Simulation summary

alpha-quartz SiO₂, interstitial Na atom next to a S-on-O substitution, charge 0, spin 1/2, about C1 symmetry, nucleus: Na with 5 O at 2.17 to 2.59 Å and 1 S at 2.69 Å, part of the defect, 2.85 Å from the atom with the most spin / PBEsol on HSE06 geometries (remark: the isotropic part lacks core polarization) / isotropic ²³Na hyperfine coupling a 7.62 MHz / axial ²³Na hyperfine coupling b (A∥ = a + 2b) 0.37 MHz